First-principles data

Task: estimate the hybrid DFT (HSE06) result for V on Si's site with added H near the interface of nitrided SiO2 on the polar faces of 4H-SiC (3.1 Å into the 4H-SiC from interface 1, the Si face, (0001), of 4H-SiC against nitrided SiO2) (remark: one site in one model; this method missed its lab check).
Answer: isotropic V-51 hyperfine coupling of the atom with the most spin (charge state +1) -183.3 MHz